Al6 Co1 Ir5 (Cmmm) (+2% strain applied along the [100] axis) was studied in DFT (PBE), where its net spin moment equals 0.05 μB/atom.

A freestanding sheet of Mg1 P2 S6 Sn1 (isotropic in-plane strain of -0.8%) was studied in DFT (PBEsol), where its electron affinity (EA) equals 3.84 eV.

CrTiMoN3 (P3m1) was studied in DFT (PBE) (remark: doubtful), where its E_form equals -0.71 eV/atom.

Within DFT-LDA, ordered Hf0.5Ti0.5O2 (Pmmm) (under +6.75% shear between [100] and [010]) is found to have a calculated band-gap energy of 1.76 eV. When Hf0.5Ti0.5O2 (orthorhombic, Pbcn) is measured, the optical gap is 3.42 eV (film, as deposited, indirect allowed transition, XPS Hf:Ti 0.48:0.52, optical absorption).